Computed values

SevenNet-0 (machine-learned potential) gives tetragonal TiTa2Nb2Ru5 (P4/mmm) (P = 2.5 GPa) a cell volume per atom of 15.7 Å3/atom.